Calculations on the point defect Nb_{Mo} in 2H-molybdenum(IV) selenide (doped with 25% niobium and biaxially strained by +3% in the (0001) plane) with PBE+D3(BJ) yield a lattice parameter a of 3.377 Å, a lattice parameter c of 12.56 Å, a mean distance between the dopant and its 6 nearest neighbours of 2.587 Å and a volume change per atom of -0.084 %.
With SevenNet-0 (machine-learned potential), we obtain for orthorhombic Ca6SiGeO2 (Imm2) an ω_max(Γ) of the simulation cell of 322.9 1/cm and an excess enthalpy over a mechanical mixture of Imma Ca3GeO and Imma Ca3SiO of -2.006 meV per atom.